{"compound": "Rh2ZnMgN2", "space_group": "P4/mmm", "method": "HSE12s", "remark": "without LO-TO splitting", "highest phonon wavenumber at q = 0 (without LO–TO splitting) [cm^-1]": 735}
{"compound": "BaCdSe2", "space_group": "P63/mmc", "method": "HSE06", "remark": "without LO-TO splitting", "highest phonon wavenumber at q = 0 (without LO–TO splitting) [cm^-1]": 181}
{"compound": "CdHg3Se4", "space_group": "R3m", "system": "at 0.5 GPa", "method": "PET-MAD-S 1.6 (machine-learned potential)", "remark": "without LO-TO splitting", "highest phonon wavenumber at q = 0 (without LO–TO splitting) [cm^-1]": 185}
{"compound": "Zn3CdS4", "space_group": "R3m", "system": "at 3 GPa", "method": "HSE06", "remark": "without LO-TO splitting", "highest phonon wavenumber at q = 0 (without LO–TO splitting) [cm^-1]": 359}
{"compound": "BaZnAl3", "space_group": "I4mm", "method": "PET-OMat-S (machine-learned potential)", "remark": "without LO-TO splitting", "highest phonon wavenumber at q = 0 (without LO–TO splitting) [cm^-1]": 274}
{"compound": "chalcopyrite zinc tin antimonide", "system": "+1.5% biaxial strain parallel to (110)", "method": "PBEsol+D3", "remark": "without LO-TO splitting", "highest phonon wavenumber at q = 0 (without LO–TO splitting) [cm^-1]": 218}
{"compound": "In3N2P", "space_group": "P3m1", "method": "SevenNet-0 (machine-learned potential)", "remark": "without LO-TO splitting", "highest phonon wavenumber at q = 0 (without LO–TO splitting) [cm^-1]": 478}
{"compound": "CaHOBr", "space_group": "P6_3mc", "method": "vdW-DF2", "remark": "without LO-TO splitting", "highest phonon wavenumber at q = 0 (without LO–TO splitting) [cm^-1]": 3457}